## TiCoH₆ (F-43m)
PBE results
E_form: -0.1 eV atom⁻¹

## LiTlBeF₄ (P6₃)
HSE06 results
net spin moment: 0.0 μB per atom

## NdCuS2 (P21/c)
r2SCAN results
remark: 4f moments left out
net spin moment: 0.0 μB per atom

## AgMnF3 (Pm-3m)
HSE06 results
net spin moment: 0.0 μB per atom